rev-vdW-DF2 gives BH_ads on copper (111) (remark: this method missed its lab check) a formation energy (reference species: BH3(g), H2(g)) of -0.30 eV.

transition-state theory on rev-vdW-DF2//r2SCAN+rVV10 (no better than guessing on published processes) gives the initial uptake of pentakis(dimethylamido)tantalum after the inhibitor (dimethylamino)trimethylsilane (100 Pa; a layer with a one-molecule gap in each cell wherever it stays) on pristine Ru(0001) compared to a-SiO2 with a surface OH density of 4.1 per nm² (precursor partial pressure 10 Pa) (remark: this method missed its lab check on sticking probabilities; first steps on ideal surfaces, not a film's selectivity; one patch of a glass that a learned potential made; the slab has a lower form; this approach missed its lab check on selectivity; uptake on Ru(0001) may be too high; uptake on SiO2 may be too high) a base-10 logarithm of the uptake rate on Ru(0001) relative to SiO2 at 150 °C of 7.1 and a base-10 logarithm of the uptake rate on Ru(0001) relative to SiO2 at 250 °C of 5.4.

r2SCAN gives an O atom (bonded to 2 In and 1 Zn; 2.84 Å from the defect) at an O vacancy (charge 0; the missing O was bonded to 3 In and 1 Ga; nearest metals Ga at 1.8 Å, In at 2.0 Å, In at 2.4 Å, In at 2.5 Å and Ga at 3.5 Å) in amorphous In-Ga-Zn oxide (In:Ga:Zn = 2:1:2) (remark: not checked against measurements; a learned potential made the glass; with the core hole its sign may differ) an initial-state ΔBE(O 1s) vs. the O mean in the defect-free film of -0.19 eV and a ΔEB(O 1s, initial state) with respect to the same site in the defect-free cell of 0.44 eV.

r2SCAN gives the antipolar Pbca phase of Hf0.5Zr0.5O2 with Ga substituted on 6.25% of the cation sites and 1.56% of the O sites vacant for charge compensation (in-plane lattice fixed to the polar phase's (111) plane at +3% biaxial strain, most stable orientation of this phase, one Hf15Zr15Ga2O63 special quasirandom structure) (remark: not checked against measurements) an energy with respect to the monoclinic-phase film of 51.8 meV per formula unit.

r2SCAN on r2SCAN+rVV10 geometries gives the reaction Si-N + NH3 → Si-NH2 + H-N of one molecule with one Si-N bond in hydrogenated amorphous SiCN with 21 atomic percent hydrogen (simulated as Si46N32C26H28) (one typical 1.81 Å Si–N bond, bonded neighbours: 3 N and 1 C for the target Si, 3 Si for the outgoing N, whose back-bonds lie at 113° and 121° to the bond) (remark: barely checked against measurements; the glass is a bond-switching model; other bonds change too; this glass's gap and easiest reactions may be those of defects; probably about 0.2 eV too low, to judge by coupled cluster on molecules; the search may have missed a lower form) a barrier height ΔE‡ relative to the infinitely separated molecule and glass of 2.70 eV and an activation energy relative to the molecule's lowest-energy state next to the bond of 2.20 eV.

PBEsol + Kubo-Greenwood predicts that Lu lattice sites left vacant at random in Al3Lu (Pm-3m) (5.8 defects per 100 lattice sites, i.e. 23% of the Lu sublattice, static lattice, directionally averaged) (remark: not checked against measurements) has a residual resistivity ρ0 of 53.8 uOhm cm and a residual resistivity per unit defect concentration of 9.3 μΩ cm per % of sites.

r2SCAN with HSE06 band edges predicts that Al(i) in ordered Hf0.5Zr0.5O2 (Cmmm) (dopant-favourable growth limit, μ_Al − μ_Al(elemental) = -0.49 eV) (remark: a lower state may be missing; the host itself is unstable; the chemical potentials are unsure; not checked against measurements) has a formation energy in the +3 charge state with the Fermi level at the valence band maximum of -10.19 eV and a midgap formation energy of -2.25 eV.

HSE06 gives Sb(In) in w-InN a shortest Sb–N separation, defect charge +2 of 2.02 Å and a distance of the Sb atom from the lattice site, charge +2 of 0.01 Å.

B2GP-PLYP-D3(BJ)//ωB97X-D3(BJ) predicts that the gas-phase dissociation Se2 → Se + Se (parent molecule: diselenium) (remark: not checked against measurements) has a bond dissociation energy D_0 of 3.33 eV.

r2SCAN+rVV10//rev-vdW-DF2 gives the reaction H2* + F* → HF* + H* on Mo/N-terminated β-Mo2N(001) (remark: the same calculation in rev-vdW-DF2 missed its lab check) a ΔE‡ from the separately adsorbed reactants of 1.35 eV.

r2SCAN gives fcc Ir (Fm-3m) (remark: not checked against measurements) a SF, summed over both spins of 81.9 Å⁻², a vF (Fermi-surface average) of 8.87 ×10⁵ m/s and a density of states at the Fermi level of 0.862 states/(eV atom).

r2SCAN-D4//ωB97X-D3(BJ) predicts that the gas-phase electron-impact dissociative ionization e + Mg(SH)2 → Mg(SH)⁺ + SH + 2e (remark: not checked against measurements) has a minimum energy thermochemically required for the reaction at 0 K of 10.82 eV.